rev-vdW-DF2 on r2SCAN+rVV10 geometries predicts that the reaction Si-Si + HF → Si-F + H-Si of one molecule with one Si-Si bond in amorphous silicon nitride with excess silicon and 13 at.% incorporated H (SiN:H, simulated as Si52N56H16) (at one 2.6 Å Si–Si bond selected for a low-lying TS, attacked centre linked to 2 N and 2 Si, leaving centre to 1 N and 3 Si with its back bonds at 109°, 112° and 126° to that bond) (remark: barely checked against measurements; the glass is a bond-switching model; probably about 0.2 eV too low, to judge by coupled cluster on molecules) has an energy of the activated complex relative to the free gas and the bare glass of 0.34 eV and a reaction barrier measured from the molecule's most stable state beside the bond of 1.01 eV.
rev-vdW-DF2//r2SCAN+rVV10 gives the reaction butanal → butanal* (bound by its C and its O) on amorphous Al2O3 with 7.2 OH per nm² (1.11 nm² cell) (remark: r2SCAN+rVV10 missed its lab check on barriers; one patch of a glass that a learned potential made; the slab has a lower form) an energy of the transition state with respect to the separated reactants of -0.52 eV.
rev-vdW-DF2//r2SCAN+rVV10 gives the reaction O-H* + TiCl4 → O-TiCl3* + HCl on non-crystalline HfO2 with 6.7 surface OH groups per square nanometer (1.19 nm² supercell) (remark: r2SCAN+rVV10 missed its lab check on barriers; one patch of a glass that a learned potential made) an energy of the transition state with respect to the separated reactants of -1.00 eV.
HSE06-D3(BJ)//r2SCAN+rVV10 gives the reaction [C2H3O2]* + WCl5 → Cl* + [C2H3O2]WCl4 at a full inhibitor layer of acetic acid (bound by AcOH + NH2* → C2H3O2* + NH3; 4.3 per nm²), less one molecule per cell, on amorphous Si3N4 with 4.3×10¹⁴ cm⁻² NH2 and 4.3×10¹⁴ cm⁻² NH (1.16 nm² supercell) (remark: not checked against measurements; its edge-sharing tetrahedra may be unusually reactive; one patch of a glass that a learned potential made; the slab has a lower form) an energy of the transition state with respect to the separated reactants of 0.77 eV, an energy barrier with respect to the adsorbed state of 2.07 eV, a ΔE, separated reactants → adsorbed products of -0.73 eV and an overall energy change of reaction from isolated reactants to isolated products of -0.18 eV.